CF adsorbed on the bare (0001) facet of Ru (intact molecule, surface coverage 0.99 nm^-2) was studied in rev-vdW-DF2, where its minimum C-Ru distance between adsorbate C and surface Ru equals 2.02 Å.